Calculated properties

Crystal & System & Method & Remark & Result \\
\hline
the reaction MoO(NH2)(OH)* → MoO(H2O)(NH)* on Mo/N-terminated β-Mo2N(001) & - & rev-vdW-DF2 & this method puts whole depositions too far uphill & reaction energy (each species adsorbed separately) 0.75 eV \\
F at the Mo(001)/TiN(001) coincidence interface & one solute atom per 0.79 nm², matched at 8:9 surface cells, rotated by 45°, TiN strained by -0.7% and -0.7% & DFT (r2SCAN) & this method missed its lab check; an idealized interface, with no sites tried inside the TiN & Rice-Wang change in the work of separation per solute atom (negative if embrittling) (solute on the TiN fracture surface) -1.75 eV; change in the work of separation per area (solute on the TiN fracture surface) -0.35 J/m² \\
gas-phase dissociation Pt(MeCp)Me3 → Pt(MeCp)Me2 + CH3 & - & B2GP-PLYP-D3(BJ)//ωB97X-D3(BJ) & not checked against measurements & bond dissociation energy at 0 K 2.30 eV \\
a 2-atom Bi cluster on Ru(0001) & lowest flat-lying form & r²SCAN+rVV10 & - & shortest Bi-Bi distance within the cluster 3.43 Å; shortest distance to a surface Ru atom 2.72 Å; net Bader charge on the cluster 0.44 e; net Hirshfeld spin moment on the cluster 0.0 μB; adhesion energy against the free cluster frozen in this shape (positive if bound) 7.51 eV \\
methylated amorphous SiO2 model of SiOCH (2.8 × 10¹⁴ Si-CH3/cm², 1.4 × 10¹⁴ OH/cm²) following chemisorption by O-H* + MoOCl4 → O-MoOCl3* + HCl & reaction MoOCl3* + H2 → MoHCl3(OH)*, 1.45 nm² cell & HSE06-D3(BJ)//r²SCAN+rVV10 & not checked against measurements; one patch of a glass that a learned potential made; the reference surface relaxed to a lower form; the slab may have a lower form & activation barrier (from the adsorbed state) 2.14 eV; transition-state energy (relative to the separated reactants) 2.05 eV; reaction energy (from the separated reactants to the adsorbed products, with the surface annealed) 0.50 eV \\
AlH(CH3)2* + RhCl(PF3)2* → AlH(CH3)2Cl* + Rh(PF3)2* on RhAl(110) (Al/Rh termination) & - & harmonic transition-state theory on optB88-vdW//rev-vdW-DF2 & the same calculation in rev-vdW-DF2 missed its lab check on barriers; a bond is so stretched that an adsorbate may be little more than its pieces; the barrier may be far too high, as the path may not begin at the reactant's lowest pose; only an estimate, as no saddle converged & log10 of the forward rate constant in s⁻¹ (200 °C, per site at unit coverages) -4.9; log10 of the forward rate constant in s⁻¹ (300 °C, per site at unit coverages) -2.1; log10 of the forward rate constant in s⁻¹ (400 °C, per site at unit coverages) -0.1; log10 of the backward rate constant in s⁻¹ (300 °C, per site at unit coverages) -8.4 \\
single-layer MoS2 with 8.6 adsorbed O atoms per nm² & removal of one surface atom as SO2(g), 1.40 nm² cell & r²SCAN+rVV10 & not checked against measurements; a rebuilt layer, which a real surface needn't reach; an upper bound; its electronic state is in doubt & removal energy (at the easiest site found, with any ligands taken from the surface) 0.33 eV \\
wurtzite ZnO with Be on 16.7% of the cation sites & stress-free, one quasi-random Zn40Be8O48 cell & hybrid DFT (HSE06) & not checked against measurements & static permittivity perpendicular to c (at fixed strain) 8.35; static permittivity along c (at fixed strain) 9.34 \\
reaction Cu(acac)2* → Cu(CH3C(O)CHC(CH2)O)(acac)* + H* on Al-terminated θ-CuAl2(001) precovered with 5.5 C2H5 per nm² & 1.83 nm² cell, acac: acetylacetonate & harmonic transition-state theory on RPBE//rev-vdW-DF2 & the surface itself rearranges; the layer rearranges into a higher form than its reference, and a lower one may exist; may be too fast, as any rise to the separated fragments isn't counted & log10 of the reaction probability per collision from the gas (300 °C, if the layer doesn't block it) -53.0 \\
gaseous HfCp2 & name: bis(cyclopentadienyl)hafnium & ωB97M-V//ωB97X-D3(BJ) & not checked against measurements; more diffuse functions might bind the anion more & anion vertical detachment energy 0.07 eV \\
anatase (titanium dioxide) & Br_O defect, in the growth that favours it most, with chemical potentials relative to the elements of -1.27 eV for Br and -3.99 eV for O & r²SCAN with HSE06 band edges + a hydrogenic model with r²SCAN's band mass & not checked against measurements & formation energy with Fermi level at valence band top (charge 0) 2.89 eV \\
the reaction SiHF2* → SiHF* + F* on Si/Ti-terminated C54-TiSi2(131) (axes a < b < c) & - & harmonic transition-state theory on optB88-vdW//rev-vdW-DF2 & the same calculation in rev-vdW-DF2 missed its lab check on barriers & log10 of the forward rate constant in s⁻¹ (200 °C) 11.4; log10 of the forward rate constant in s⁻¹ (300 °C) 11.7; log10 of the forward rate constant in s⁻¹ (400 °C) 11.8; log10 of the backward rate constant in s⁻¹ (300 °C, per site at unit coverages) 7.6 \\
adsorbate-free Cu(111) & reaction B2H6 → H* + B2H5* (dissociative adsorption), 0.88 nm² cell & transition-state theory on r²SCAN+rVV10 & this method missed its lab check on barriers & log10 of the rate constant of crossing the barrier in s⁻¹ (from the adsorbed state, 300 °C) 10.1; log10 of the rate constant of crossing the barrier in s⁻¹ (from the adsorbed state, 400 °C) 10.5 \\
clean (110) surface of tungsten & Ti atom (in C8H23N4Ti; bonded to H and 4 N) of reacted Ti(NMe2)4 (split into C8H23N4Ti (on W) and H (on W)), coverage 0.88 per nm² & r²SCAN+rVV10 & other products may be lower & bond length Ti-H 1.88 Å; shortest bond length Ti-N 1.95 Å; longest bond length Ti-N 2.05 Å; height above the adsorbate-free surface's top heavy atom 2.7 Å \\
wz-CoO(0001) with 5.7 bridging OH nm⁻², as a model of the native oxide on cobalt & reaction Ru(tmm)(CO)3 → C7H5O3Ru* + H* (by C-H scission; Ru(tmm)(CO)3 = tricarbonyl(trimethylenemethane)ruthenium) at a full inhibitor layer of acetic acid (bound by AcOH + OH* → C2H3O2* + H2O; 5.7 per nm²), 1.40 nm² cell & optB88-vdW//r²SCAN+rVV10 & not checked against measurements; from a constrained structure, not a true saddle; this method nearly closes the oxide's gap & transition-state energy (relative to the separated reactants) 2.76 eV; activation barrier (from the adsorbed state) 3.32 eV; shift of the transition-state energy by the inhibitor (inhibited less uninhibited surface, each at its best site) 2.56 eV \\
oxygen vacancy in 1:2:1 amorphous In-Ga-Zn oxide (In:Ga:Zn cation ratio) & 171-atom sample no. 2, Fermi level at the conduction band minimum, against ½O2 & DFT (r2SCAN) & a learned potential made the glass; not checked against measurements & formation energy at the most stable site (charge 0) 2.68 eV \\
the gas-phase reaction [FeCl3]2 → 2 FeCl3 & - & PBE0-D3(BJ) & a ground state's spin is unsure & dissociation enthalpy at 298 K 148.9 kJ/mol; reaction entropy at 298 K and 1 bar 200 J/(mol K) \\
clean monoclinic HfO2(-111) slab & C atom (in C5H7O2; bonded to O and 2 C; one of 2 alike) of reacted acetylacetone (enol) (split into C5H7O2 (on Hf) and H (on O)), coverage 0.76 per nm² & r²SCAN ΔSCF on r²SCAN+rVV10 geometries & not checked against measurements; other products may be lower & initial-state part of the C 1s shift (relative to C bonded to O and 2 C in gaseous Hacac, 1.31, 1.38 and 1.49 Å from its heavy neighbours) 0.77 eV \\
amorphous ternary oxide containing gallium and zinc in a mole ratio of 1 to 2 & O atom (bonded to 1 Ga and 3 Zn; 2.68 Å from the defect) at an O vacancy (charge 0; the missing O was bonded to 1 Ga and 2 Zn; nearest metals Zn at 1.4 Å, Ga at 1.5 Å, Zn at 2.2 Å, Ga at 3.2 Å and Ga at 3.5 Å) & DFT (r2SCAN) & such values missed their lab check; a learned potential made the glass & quadrupole coupling C_Q of ¹⁷O 2.50 MHz; field-gradient asymmetry η 0.37 \\
TiCl4 on fluorinated α-Al2O3(1-102) with a terminal F coverage of 8.2 nm⁻² and a bridging F coverage of 8.2 nm⁻² & coverage 0.82 per nm², intact & rev-vdW-DF2//r²SCAN+rVV10 & not checked against measurements; the surface is metastable, as it has a lower form; at best metastable, as a reacted form is lower in r2SCAN+rVV10; a bond of the surface opens & adsorption energy (negative if bound) -1.30 eV \\
2H-tungsten diselenide & Ti_W defect & r²SCAN+rVV10 with HSE06 band edges & such peaks were too low in GaN; this method missed its lab check on levels & emission peak if radiative (hole capture at charge -2) 0.80 eV \\
reaction Al(CH3CH(CH2)CH3)(iPr-amd)* → Al(iPr-amd)* + CH3CH(CH2)CH3* on Al/Co-terminated CoAl(110) & iPr-amd: N,N'-diisopropylacetamidinate & optB88-vdW//rev-vdW-DF2 & this method puts whole depositions too far uphill & reaction energy (each species adsorbed separately) -0.17 eV \\
Zr–Tl pair (neutral atoms, isolated) & lowest electronic state found, relative to the separate atoms & scalar-relativistic CCSD(T) & not checked against measurements; lacks spin-orbit coupling, which matters here & interaction energy (1.1 Å apart) 182.1 eV; interaction energy (1.2 Å apart) 120.9 eV; interaction energy (1.3 Å apart) 81.66 eV; interaction energy (1.4 Å apart) 55.74 eV; interaction energy (1.5 Å apart) 38.34 eV; interaction energy (1.6 Å apart) 26.37 eV \\
MoOI2 on the (110) surface of molybdenum precovered with 8.0 oxygen atoms per nm² & 1.12 nm² cell & optB88-vdW//rev-vdW-DF2 & the same calculation in rev-vdW-DF2 missed its lab check on clean surfaces; the layer rearranges into a higher form than its reference, and a lower one may exist & adsorption energy (negative if bound) -4.32 eV \\